{"formula": "TiTaC2", "sg": "P4/mmm", "xc": "a search for other structures (r2SCAN, from learned potentials' guesses)", "relative energy of the lowest competing CSP structure (this crystal = 0) [meV atom⁻¹]": -2}